Simulation summary

Crystal & Space group & System & Functional & Remark & Result \\
\hline
In2SnGeGa2Te6 & Amm2, orthorhombic & - & BEEF-vdW & - & volume 31.1 Å³ per atom \\
ZrPtSe2Te2 & P-3m1, trigonal & neutral selenium vacancy (VSe), 24-atom cell, from the pure elements & rVV10 & - & formation energy 3.41 eV \\
Mg5Rh6Bi & Cmmm & (010) surface, 13.2 Å film & N12 & doubtful: it includes the strain energy of another functional's geometry & surface energy 1.82 J/m² \\
Ta4Nb5 & I4/mmm & (100) surface, 19.7 Å film & r2SCAN meta-GGA & - & density of states within about 0.2 eV of the Fermi level 1.018 states/eV per atom \\
Ti4C3O & Cmmm, orthorhombic & boron-for-carbon substitution (BC) (site 2 of 2), 1 in 12 & r2SCAN meta-GGA & - & lattice constant a 6.138 Å; lattice constant b 8.630 Å; lattice constant c 3.047 Å; mean distance from the doped site to its 6 nearest neighbours 2.188 Å; change in volume per atom 0.688 % \\
In2Ga3As4Sb & I-4m2, tetragonal & neutral antimony on the gallium site (SbGa) (site 2 of 2), 30-atom cell, from the pure elements & DFT (PBEsol) & - & formation energy 2.03 eV \\
Ba2Rh3PdSb4 & C222, orthorhombic & cadmium-for-antimony substitution (CdSb) (site 2 of 3), 1 in 12 & r2SCAN meta-GGA & - & lattice constant a 6.674 Å; lattice constant b 6.709 Å; lattice constant c 10.49 Å; mean distance from the doped site to its 4 nearest neighbours 2.756 Å; change in volume per atom -0.139 % \\
TaV3Pt4 & Fmm2 & - & HSE06 hybrid DFT & - & formation energy -0.66 eV per atom \\